Calculated properties

Formula & Symmetry & System & Theory & Remark & Result \\
\hline
diamond cubic Si & Fd-3m & Pt on Si's site next to S on Si's site, charge +1, spin 1/2, about C1 symmetry, nucleus: Si with 1 Pt at 2.33 Å and 3 Si at 2.34 to 2.41 Å, 2.33 Å from the atom with the most spin & DD-PBE0 on HSE06 geometries & - & net spin on the atom (in its Voronoi cell) 0.074 electrons \\
o-hafnium dioxide & Pca2_1 & nitrogen-on-oxygen substitution adjacent to a strontium-on-hafnium substitution, charge 0, spin 1/2, on the O site with 3 Hf at a mean 2.10 Å, about C1 symmetry, nucleus: Hf with 6 O at 1.99 to 2.25 Å and 1 N at 2.16 Å, 2.16 Å from the atom with the most spin & r2SCAN on HSE06 geometries & the electron may be partly the host's own & net spin on the atom (in its Voronoi cell) -0.010 electrons \\
α-quartz silicon dioxide & - & tin-on-silicon substitution adjacent to a zirconium-on-silicon substitution, charge +1, spin 1/2, about C1 symmetry, nucleus: Sn with 4 O at 1.90 to 2.01 Å, part of the defect, 2.01 Å from the atom with the most spin & HSE06 hybrid DFT & - & net spin on the atom (in its Voronoi cell) -0.008 electrons; net s spin on the atom (in its PAW sphere) -0.009 electrons; net p spin on the atom (in its PAW sphere) -0.014 electrons; net d spin on the atom (in its PAW sphere) 0.008 electrons; net f spin on the atom (in its PAW sphere) 0.004 electrons \\
3C-carborundum & - & gold-on-silicon substitution, 3C polytype, charge +2, spin 1/2, about C3v symmetry, nucleus: Si with 4 C at 1.87 to 1.88 Å, 5.03 Å from the atom with the most spin, mean of 3 alike & HSE06 hybrid DFT & - & net spin on the atom (in its Voronoi cell) 0.012 electrons; net p spin on the atom (in its PAW sphere) 0.002 electrons; net d spin on the atom (in its PAW sphere) 0.004 electrons \\
wurtzite AlN & P63mc & Ag on Al's site, charge +1, spin 3/2, about C3v symmetry, nucleus: Ag with 4 N at 2.12 to 2.13 Å, part of the defect and with the most spin & PBEsol on HSE06 geometries & - & net spin on the atom (in its Voronoi cell) 0.601 electrons \\
monoclinic zirconium oxide & - & niobium-on-zirconium substitution adjacent to the fluorine interstitial, charge -1, spin 1/2, about C1 symmetry, nucleus: Zr with 7 O at 2.04 to 2.30 Å, 3.8 Å from the atom with the most spin & PBEsol on HSE06 geometries & - & net spin on the atom (in its Voronoi cell) 0.014 electrons \\
beta-Si3N4 & P63/m & Si on N's site next to Si on N's site, charge -1, spin 1/2, on the N site with 3 Si at a mean 1.73 Å and the N site with 3 Si at a mean 1.73 Å, about C1 symmetry, nucleus: Si with 4 N at 1.70 to 1.77 Å, 2.99 Å from the atom with the most spin & DD-PBE0 on HSE06 geometries & this charge is never the stable one & net spin on the atom (in its Voronoi cell) 0.018 electrons \\
hexagonal lanthanum(III) oxide & P-3m1 & chromium-on-lanthanum substitution, charge -2, spin 5/2, about C1 symmetry, nucleus: La with 7 O at 2.35 to 2.95 Å, 3.37 Å from the atom with the most spin, mean of 2 alike & PBEsol on HSE06 geometries & this charge is never the stable one; the ground state is unsure & net spin on the atom (in its Voronoi cell) 0.032 electrons \\